Calculated properties

Calculations on an As–N defect pair (As(Si)–N(i)) in diamond cubic elemental silicon in Fd-3m, #227 (charge +1, spin 1/2, about C1 symmetry, nucleus: Si with 4 Si at 2.33 to 2.36 Å, 3.72 Å from the atom with the most spin, the higher in isotropic coupling's size of 2 such) with DD-PBE0 on HSE06 geometries (remark: this charge is never the stable one) yield a Voronoi spin population of the atom of 0.031 electrons.